DFT results

| Formula | Space group | System | Method | Remark | Result |
|---|---|---|---|---|---|
| ZB gallium arsenide | - | N_As center, charge 0 | r2SCAN | such values missed their lab check, which had only other elements; one k-point can split like atoms by about 0.3 eV | average change in gallium 2p binding energy from its perfect-crystal value for 4 atoms 2.1 Å from the defect center (initial-state approximation) 0.45 eV; average change in gallium 2p binding energy from its perfect-crystal value for 4 atoms 4.7 Å from the defect center (initial-state approximation) -0.08 eV |
| hydroxylated monoclinic HfO₂ (1̄11) facet with 2.3 terminal OH and 2.3 μ-OH groups per nm² | - | surface Hf atom (bonded to 6 O, and to N of the adsorbate; 1.8 Å below the adsorbate-free surface's top heavy atom; one of 2 alike) beside reacted Zr(NMe2)4 (split into C6H18N3Zr (on Hf and O) and C2H7N (with H from the slab, with no bond to the surface)), coverage 0.76 per nm² | r²SCAN ΔSCF on r²SCAN+rVV10 geometries | its lab check passed, but had no case like this; its calibration, in a metal, may not carry over; other products may be lower; less sure for a transition metal in a compound | Hf 4f7/2 binding energy (referenced to the vacuum level of the adsorbate-free surface, calibrated to one measured line) 21.28 eV |
| gas-phase dissociation Hf(iPr)Cl3 → Hf(iPr)Cl2 + Cl | - | - | ωB97M-V//ωB97X-D3(BJ) | not checked against measurements | bond dissociation energy at 0 K 5.50 eV |
| Al(CH₃)₃I(ads) → Al(CH₃)₃(ads) + I(ads) on the Cu(111) surface | - | - | harmonic transition-state theory on optB88-vdW//rev-vdW-DF2 | the same calculation in rev-vdW-DF2 missed its lab check on barriers; only an estimate, as no saddle converged | log10 of the reverse rate coefficient in s⁻¹ per surface site at 300 °C, for unit coverages of the reacting species 10.2 |
| SiClF–MoSi₂(110) adsorption system (tetragonal substrate, molybdenum/silicon surface termination) | - | - | rev-vdW-DF2 | - | q_ads (Bader) -0.15 e; work function change upon adsorption at one adsorbate per 1.25 nm² 0.35 eV; ω_max of the adsorbate (harmonic) 814 cm^-1 |
| otherwise H-covered Ge(001)-2×1 | - | reaction SiH3* → SiH* + H2(g) (elimination from an adsorbed fragment; the group's H leaves with one of its own H atoms) at the two atoms of one dimer (Ge-SiH3 and Ge-H), 2.56 nm² cell | ωB97M-V//r²SCAN+rVV10 with a CCSD(T) cluster correction | not checked against measurements | reaction energy ΔEr to the isolated products 2.09 eV; ΔE_rxn (adsorbed products, before desorption) 2.04 eV; ΔE_des of the gaseous product 0.05 eV |
| the gas-phase reaction Zr(tBu)(NMe2)3 → ZrH(NMe2)3 + Me2C=CH2 | - | - | ωB97M-V//PBE0-D3(BJ) | not checked against measurements | 298 K reaction enthalpy 86.1 kJ/mol; Gibbs free energy of reaction at 298 K and 1 bar 33 kJ/mol; Gibbs free energy of reaction at 500 K and 1 bar -5 kJ/mol; Gibbs free energy of reaction at 700 K and 1 bar -43 kJ/mol |
| amorphous In-Zn oxide (In:Zn = 1:5) | - | In atom (bonded to 5 O; 3.80 Å from the defect) at an O vacancy holding one H (charge +1; as H on metal; the missing O was bonded to 3 In; nearest metals In at 2.1 Å, In at 2.2 Å, In at 2.9 Å, In at 3.5 Å and Zn at 3.6 Å) | HSE06 on r²SCAN geometries | such values missed their lab check, which had only other elements; a learned potential made the glass | quadrupole coupling constant C_Q of ¹¹⁵In -218 MHz |
| HfI3 | P63/mcm | - | rev-vdW-DF2 | not checked against measurements; has imaginary modes | ΔHf(298 K) from Hf(s) and I2(g, 1 bar), harmonic approximation -1.148 eV/atom |
| rock-salt magnesium oxide | - | V_O–V_Mg complex, charge -1, spin 1/2, about C4v symmetry, nucleus: Mg with 5 O at 2.02 to 2.14 Å, 3.12 Å from the atom with the most spin, mean of 4 alike | DD-PBE0 on HSE06 geometries | the isotropic part lacks core polarization | isotropic HFCC of magnesium-25 -14.6 MHz; anisotropic ²⁵Mg hyperfine coupling constant b (A∥ = a + 2b) -1.52 MHz |
| diamond (carbon) | - | Siᵢ center | r2SCAN | - | Q_Bader(Si), q = +1 3.06 e; Q_Bader(Si), q = -1 3.13 e; Q_Bader(Si), q = -2 3.14 e |
| gas-phase insertion pathway from NiCl₂ + SiH₂ to Ni(SiH₂Cl)Cl | - | - | PBE0-D3(BJ) on a saddle from the learned potential OrbMol-v2 | not checked against measurements; DFT didn't confirm this saddle | electronic energy change from the separated reactants to the transition structure on the singlet potential energy surface 51.7 kJ/mol |
| InGaZnO₄ (IGZO) | P2/m, monoclinic | Li_Zn center, Ga and Zn ordered in rows, charge 0, spin 1/2, about C1 symmetry, nucleus: In with 6 O at 2.14 to 2.26 Å, 3.11 Å from the atom with the most spin | HSE06 | the isotropic part lacks core polarization | smallest-magnitude principal component of the indium-115 hyperfine interaction -14.8 MHz; intermediate-magnitude principal value of the ¹¹⁵In hyperfine tensor -15.1 MHz; largest-magnitude principal value of the ¹¹⁵In hyperfine tensor -16.5 MHz |
| [V(OH)(H₂O)₅]⁺ dissolved in water | - | octahedral, quartet | B3LYP-D4/C-PCM with no outer waters | - | highest vibrational wavenumber in the harmonic approximation 3831 cm^-1 |
| Ir adatom on freestanding perfect graphene, biaxially stretched by 6% | - | at the transition state for passing through | r²SCAN+rVV10 | - | atom-to-midplane distance of the sheet 1.30 Å; net Bader charge of Ir 0.46 e; site-projected moment of Ir (Hirshfeld scheme) 0.77 μB; net spin magnetization 1 μB; minimum Ir–C separation 1.96 Å; sheet deformation energy 5.36 eV |
| BN (boron nitride) | F4̄3m, cubic | (110) antiphase boundary, after sliding sideways from the ideal structure, under 2% compressive biaxial strain in the plane, repeated every 30 Å | TASK on r²SCAN geometries | not checked against measurements | calculated band gap of the unfaulted crystal 5.191 eV |
| 2H-molybdenum diselenide | - | Br_Se center | HSE06 | a charge may not be stable; this method missed its lab check | lowest stable charge state q -1 e |
| Mo (molybdenum) | Im3̄m, cubic | lead on the molybdenum sublattice at the γus configuration for (110) slip by 1/2[11̄1] | PBEsol on r²SCAN geometries | not checked against measurements | E_seg at the site nearest the fault plane, negative for binding -0.939 eV |
| barium-doped tetragonal ZrO₂ (space group P42/nmc) with Ba on 3.12% of its cation sites and compensating vacancies on 1.56% of its O sites | - | clamped to the polar phase's (001) plane at 0% biaxial strain, in its own lowest orientation, one quasi-random Zr31BaO63 cell | r2SCAN | the same calculation in r2SCAN+rVV10 missed its lab check; the tetragonal cell has distorted in this method | film energy relative to the polar orthorhombic phase (Pca2_1) film 32.4 meV per formula unit |
| gaseous AlOF2 | - | name: difluorooxoaluminium | ωB97M-V//ωB97X-D3(BJ) | - | cation relaxation energy (E_relaxed − E_neutral geometry) -0.90 eV; ΔE for anion relaxation from the neutral equilibrium structure -0.46 eV |
| isolated neutral Se–Re diatomic system | - | lowest electronic state found, head-on collision, by centre-of-mass energy | scalar-relativistic ωB97M-V | not checked against measurements; lacks spin-orbit coupling, which matters here | minimum interatomic separation R_min in a collision at 1 eV 1.817 Å; minimum interatomic separation R_min in a collision at 3 eV 1.745 Å; minimum interatomic separation R_min in a collision at 10 eV 1.601 Å; minimum interatomic separation R_min in a collision at 30 eV 1.407 Å; minimum interatomic separation R_min in a collision at 100 eV 1.153 Å; minimum interatomic separation R_min in a collision at 300 eV 0.913 Å |
| aqueous-phase Ge–Si bond scission by HF₂⁻ in the Ge(OSiH₃)₂(SiH₃)-SiH₃ model cluster for SiGe under native oxide | - | 3 further explicit waters, etchant at 1 mol/L, associative path | LC-ωPBE-D3(BJ)/SMD//B3LYP-D4 | this method missed its lab check; the change with temperature is unreliable; rough, as its top isn't a saddle; ωB97M-V's barriers for Ge and SiGe are far above those from measured etch rates | log10 of the Eyring rate constant per bond (s⁻¹) at 80 °C and 1 M etchant -12.2 |
| amorphous In-Ga-Zn-O (In:Ga:Zn = 2:2:1) | - | O atom (bonded to 1 In and 2 Ga at 1.80 to 2.15 Å), defect-free, quenched sample 5 | r2SCAN | such values missed their lab check; a learned potential made the glass | oxygen-17 quadrupolar coupling C_Q 5.20 MHz; quadrupolar asymmetry 0.21 |
| aqueous-phase scission of the Si-O linkage by F⁻ in the Si(OSiH₃)₂(CH₃)-OSiH₃ cluster representing a low-κ organosilicate dielectric | - | 3 further explicit waters, etchant at 1 mol/L, associative path | ωB97M-V/SMD//B3LYP-D4 | this method missed its lab check; the change with temperature is unreliable | maximum Gibbs energy rise from the reactants or any minimum to a later transition state at 80 °C 91.5 kJ/mol; log10 of the Eyring rate constant per bond (s⁻¹) at 80 °C and 1 M etchant -0.7 |